Simulation summary

## rhombohedral GeSnSTe (R3m), (11-20) slab, 4.2 Å thick layer
HSE06@PBE results
conduction band minimum below the vacuum level: 3.57 eV

## cubic CdO (Fm-3m), mercury incorporated on the cadmium sublattice (Hg_{Cd}), substitution level 1/16
GGA-PBEsol results
electronic density of states near the Fermi level (within about 0.4 eV): 0.215 states/eV per atom

## HfZrNbN3 (Imm2), (010) surface, 6.8 Å film
GGA-PBEsol results
remark: doubtful: it includes the strain energy of another functional's geometry
γ_surf: 1.78 J/m^2

## Y3ScO6 (P3m1)
GGA-PBEsol results
unit-cell edge length a: 3.577 angstrom
c-axis lattice parameter: 11.39 angstrom

## TaWSe4, sheet
GGA-PBEsol results
electronic density of states near the Fermi level (within about 0.4 eV): 0.484 states/eV per atom

## wurtzite ZnSe, +2% biaxial strain in the (0001) plane
LDA results
calculated widest band gap in the vicinity of the Fermi level: 1.115 eV
calculated HOMO-LUMO energy gap ΔE_HL: 1.115 eV
measured: unstrained ZnSe (wurtzite, P63mc): band gap 2.8 eV (300 K, direct)

## rhombohedral LiGaAsI (R3m), (11-20) slab, 12.4 Å thick layer
HSE06@PBE results
ionization potential (IP): 5.50 eV

## GeSSe, iodine incorporated on the sulfur sublattice (I_{S}) in a sheet, substitution level 1/12
GGA-PBE results
remark: doubtful: it includes the strain energy of another functional's geometry
ΔE_sub: -0.60 eV

## rhombohedral GeSi4 (R-3m), antimony incorporated on the silicon sublattice (Sb_{Si}) (site 3 of 4), substitution level 1/32
GGA-PBEsol results
ΔE_sub: 0.90 eV

## cubic VNiSi (F-43m), iron incorporated on the nickel sublattice (Fe_{Ni}), with 25% iron
GGA-PBE results
remark: doubtful
electronic density of states near the Fermi level (within about 0.4 eV): 0.667 states/eV per atom
degree of spin polarisation around E_F: 40.27 %

## Zn4S3O (P-43m)
SevenNet-0 (machine-learned potential) results
Θ_D (elastic): 331.5 K

## hexagonal Ni2Al5 (P6_3/mmc), cobalt incorporated on the nickel sublattice (Co_{Ni}) (9-fold site), substitution level 1/8
GGA-PBEsol results
electronic density of states near the Fermi level (within about 0.4 eV): 0.358 states/eV per atom

## orthorhombic MgHf2O5 (Cmcm), (001) slab, 5.2 Å thick layer
r²SCAN results
ionization potential (IP): 5.69 eV

## orthorhombic CoNiSi (Pnma), (100) slab, 4.9 Å thick layer
PET-OMat-S (machine-learned potential) results
γ_surf: 2.10 J/m^2

## SiO2 (I4/mcm), Ge substituting for Si, 1 in 8
r2SCAN+D3(BJ) results
unit-cell edge length a: 5.599 angstrom
c-axis lattice parameter: 4.751 angstrom
⟨d_NN⟩ (dopant site, 4-fold coordination): 1.780 angstrom
relative variation of the volume per atom: 1.071 %

## cubic Na3Bi
GGA-PBEsol results
unit-cell edge length a: 7.594 angstrom
mass per unit volume: 4.216 g/cm3
average distance from each atom to its closest neighbor: 3.288 angstrom
shortest interatomic distance: 3.288 angstrom
measured: Na3Bi (P63/mmc): density 3.7 g/cm³ (X-ray density)

## trigonal GaAl3N4 (P3m1), (11-20) slab, 4.7 Å thick layer
PET-OMat-S (machine-learned potential) results
γ_surf: 2.16 J/m^2

## monoclinic Re2Mo2S3Se2Te3 (Cm)
GGA-PBE results
remark: doubtful: it includes the strain energy of another functional's geometry
Mo4S3Se2Te3–Re4S3Se2Te3 mixing energy (Cm endmembers as reference): 24.54 meV per atom

## tetragonal AgCoAl (I4mm), (110) slab, 10.2 Å thick layer
GGA-PBE results
remark: doubtful: it includes the strain energy of another functional's geometry
γ_surf: 1.57 J/m^2

## MgBr2, sheet
GGA-PBEsol results
calculated energy gap: 5.11 eV

## trigonal Co2Pd2Ag5Sn3 (P3m1)
GGA-PBEsol results
mass per unit volume: 10.31 g/cm3
average distance from each atom to its closest neighbor: 2.621 angstrom
unit-cell edge length a: 4.523 angstrom
c-axis lattice parameter: 11.14 angstrom
mean interatomic distance between cobalt and its 8 nearest neighbouring atoms: 2.708 angstrom
mean interatomic distance between palladium and its 8 nearest neighbouring atoms: 2.765 angstrom

## W2MoGeSi5 (Cm)
GGA-PBEsol results
unit-cell edge length a: 12.04 angstrom
length of lattice vector b: 4.551 angstrom
c-axis lattice parameter: 4.547 angstrom
mass per unit volume: 9.189 g/cm3
average distance from each atom to its closest neighbor: 2.590 angstrom
β angle of the conventional unit cell: 100.9 deg

## rhombohedral CdPbSTe (R3m), (11-20) slab, 4.2 Å thick layer
LDA results
remark: doubtful: it includes the strain energy of another functional's geometry
γ_surf: 0.35 J/m^2

## Fe2STe (P21/m), sheet, 1 layer
LDA results
remark: doubtful: it includes the strain energy of another functional's geometry
ΔH_f: -0.31 eV/atom